With r²SCAN on HSE06 geometries, we obtain for substitutional palladium in cubic diamond (C) (charge -2, spin 1, about C3v symmetry, nucleus: C with 3 C at 1.47 to 1.49 Å and 1 Pd at 1.88 Å, 1.88 Å from the atom with the most spin, mean of 3 alike) (remark: in a test radical the isotropic part was over 25% off the all-electron value) an isotropic ¹³C hyperfine coupling a of 23.5 MHz and an axial ¹³C hyperfine coupling b (A∥ = a + 2b) of 16.6 MHz.